Calculated properties

r2SCAN+rVV10 run on C5H8N10 [P21] finished: ⟨V_Bader⟩(C) = 8.2 Å³, ⟨V_Bader⟩(H) = 3.3 Å³, ⟨V_Bader⟩(N) = 15.5 Å³
r2SCAN+rVV10 run on C10H8Cl4O6Pb [C2/c, #15] finished: principal EFG component Vzz at the Pb site = 8.27 ×10²¹ V/m², η of the EFG at Pb = 0.19
r2SCAN meta-GGA run on VBiSrO5 [P-1, #2] finished: V/N = 15.9 A^3/atom
r2SCAN+rVV10 run on In2Pt3PdTe6 [P-3m1, #164] finished: reflectance at a wavelength of 450 nm = 59 %, reflectance at a wavelength of 550 nm = 57 %, reflectance at a wavelength of 633 nm = 56 %, reflectance at a wavelength of 650 nm = 57 %
r2SCAN meta-GGA run on GaInCu14 [P4/mmm, #123] finished: absorptive part of the interband relative permittivity at 3 eV = 8.8, absorptive part of the interband relative permittivity at 5 eV = 6.6
r2SCAN+rVV10 run on cinnabar-type mercuric selenide finished: Hg 5d orbital occupancy per atom = 9.9, VBM-referenced center of mass of the occupied Hg 5d partial DOS = -6.58 eV, Se 4p orbital occupancy per atom = 4.9, VBM-referenced center of mass of the occupied Se 4p partial DOS = -2.39 eV
r2SCAN meta-GGA run on Co3CaGe2 [P6/mmm, #191] finished: magnetization M = 0.00 Bohr magnetons per atom
r2SCAN meta-GGA run on PaCu2Ba2S5 [C2/m, #12] finished: principal EFG component Vzz at the Ba site = -5.32 ×10²¹ V/m², η of the EFG at Ba = 0.69, magnitude of CQ(Ba) = 30.4 MHz, highest ν_NQR(Ba) = 16.3 MHz, principal EFG component Vzz at the Cu site = 2.39 ×10²¹ V/m², η of the EFG at Cu = 0.37